DFT results

According to r²SCAN+U+rVV10, FrFe2Br8 (C2/m) has an avg. Bader charge (Fr) of 0.88 e, an avg. Bader charge (Fe) of 1.41 e and an avg. Bader charge (Br) of -0.46 e. At the HSE06 level, Sr2OClF (C2/m) shows a calculated band gap Eg of 4.53 eV. According to r²SCAN, ZrMnCo2Ir2Al2 (P-4m2) has a magnitude of ms(Zr) with SOC of 0.16 μB, a magnitude of ms(Mn) with SOC of 3.34 μB, a magnitude of ms(Co) with SOC of 1.25 μB and a net spin moment with SOC of 5.06 μB per formula unit. Experimentally, RhAs (Pnma) has a band gap of 0 eV (B31, a metal, no gap). At the HSE06 level, RhAs (Pnma) shows a calculated band gap Eg of 0.00 eV.